| formula | space group | case | functional | remark | result |
|---|---|---|---|---|---|
| Fe₆MnNiPt₂ | P4mm | - | DFT-PBEsol | doubtful | density of states N(E) averaged over approximately EF ± 0.4 eV 1.033 states/eV per atom; near-EF spin polarization -22.16 %; Hill-averaged shear modulus GH 92.37 GPa; Hill Young's modulus EH 242.0 GPa; stiffness matrix element C11 378.5 GPa; stiffness matrix element C12 98.61 GPa |
| InSn3 | I4/mmm | (100) surface, 7.0 Å film | v2-sregTM | - | workfunction 4.02 eV |
| AuGeLaSr | F4̄3m | neutral vacant La site (VLa), supercell size: 32 atoms, reference: pure elements | PET-MAD-S 1.6 (machine-learned potential) | - | E_f 2.60 eV |
| AuC₂Cs | C2/m | - | DFT-r2SCAN | - | volume per atom 29.8 Å³/atom |
| MoS₄Ta | Pmma | - | rVV10 | - | bulk modulus 55 GPa |
| Ag₃AlCa₂Ga₄ | P4̄m2 | - | DFT (LDA) | - | density of states N(E) averaged over approximately EF ± 0.4 eV 0.416 states/eV per atom |
| CaCu5-type Ni₅Yb | - | - | DFT-PBEsol | - | near-EF spin polarization -41.46 %; maximum local spin moment 0.453 μ_B |
| ordered Ga₀.₇₅Al₀.₂₅P | I2₁2₁2₁ | - | DFT-r2SCAN | - | cell length a 5.461 Å; lattice constant b 5.462 Å; c-axis lattice parameter 21.82 Å |
| Hf₃Se | Cmcm | Sn atom occupying a Hf lattice site (SnHf) (15-fold site), 1 in every 18 substituted | DFT-r2SCAN | - | density of states N(E) averaged over approximately EF ± 0.4 eV 0.599 states/eV per atom |
| GaMnPd₂ | P4/mmm | neutral Pd-on-Mn antisite (PdMn), 32-atom host supercell | DFT-r2SCAN | - | density of states N(E) averaged over approximately EF ± 0.4 eV 0.381 states/eV per atom; near-EF spin polarization -32.03 %; net magnetic moment of the simulation cell (spin only) 31.62 μ_B; maximum local spin moment 4.264 μ_B |
| CuGaSeTe | I2₁2₁2₁ | - | DFT-r2SCAN | - | bulk modulus 61 GPa |
| AlGaSe₄Te | I4̄ | - | PBEsol+D3(BJ) | - | transverse wave speed cT in a polycrystalline solid 2.272 km/s; θD^el 259.4 K |